Compound & Space group & Method & Remark & Formation enthalpy [eV atom⁻¹] \\
\hline
rhombohedral Ca$_2$Pd$_3$In & #166 & PBEsol & - & -0.72 \\
monoclinic KAgBiCl$_6$ & #5 & WC & doubtful: it includes the strain energy of another functional's geometry & -1.02 \\
LaTi3 & P-6m2 & SevenNet-l3i5 (machine-learned potential) & - & 0.22 \\
Cs2Al2Se3S & Pm & vdW-DF-cx & doubtful: it includes the strain energy of another functional's geometry & -1.23 \\
rhombohedral GaSiP & #160 & PBEsol & - & -0.25 \\
BiRhF6 & R-3 & SevenNet-0 (machine-learned potential) & - & -1.94 \\
TiVSn2O8 & Immm & r2SCAN & - & -2.39 \\
CoIn4 & I4/mmm & r2SCAN & - & 0.08 \\
TiTa2C2 & Immm & BEEF-vdW & - & -0.66 \\
cubic SrMgTi$_2$O$_6$ & #225 & r2SCAN & - & -3.10 \\
trigonal CaInVF$_6$ & #149 & BLYP & doubtful: it includes the strain energy of another functional's geometry & -3.10 \\
trigonal Be$_2$Cd$_2$S$_3$Se & #156 & PET-OMat-S (machine-learned potential) & - & -0.64 \\
rhombohedral CdSiF$_6$ & #148 & HSE06 & - & -2.97 \\
orthorhombic Ga$_5$AlAs$_6$ & #21 & vdW-DF3-opt1 & doubtful: it includes the strain energy of another functional's geometry & -0.34 \\
orthorhombic Al$_2$Ir & #47 & PBEsol & - & -0.61 \\
HfWZr2C4 & Pmmm & AM05 & doubtful: it includes the strain energy of another functional's geometry & -0.70 \\
triclinic Hf$_2$Sn$_2$Te$_3$S$_5$ & #1 & rVV10 & doubtful: it relaxed to a cell whose proportions differ from the given one's by over 8% & -0.80 \\
hexagonal W$_2$P$_3$ & #194 & HSE06+D3(BJ) & - & -0.20 \\
Li$_{2}$CsAsBr$_{6}$ & #148 & r²SCAN+SOC & - & -1.40 \\
monoclinic Ca$_2$MgY$_3$Te$_3$Se$_3$ & #8 & r²SCAN+SOC & doubtful: it includes the strain energy of another functional's geometry & -1.74 \\
cubic Zr$_4$Rh$_4$As$_3$P & #215 & PBEsol & - & -1.05 \\
WRuAg2 & Cmcm & PET-MAD-S 1.6 (machine-learned potential) & - & 0.53 \\
cubic FrCdCl$_3$ & #221 & PBEsol & - & -1.49 \\
Ba4Au2CuAgAs4 & Imm2 & r²SCAN+rVV10 & - & -1.00 \\